Computed values

(1 0 0)-oriented BeCd2SeTe2 surface [I-4m2, #119], thickness t = 6.4 Å
functional: hybrid DFT (HSE06)
mean NN distance: 2.531 angstrom
film thickness t from the outermost nuclear positions: 4.768 angstrom
smallest interatomic separation: 2.387 angstrom

(0 1 0)-oriented Ti4Mo surface [P21/m, #11], thickness t = 6.5 Å
functional: rev-vdW-DF2
near-Fermi-level density of states (DOS, window half-width ≈ 0.2 eV): 1.846 states/eV per atom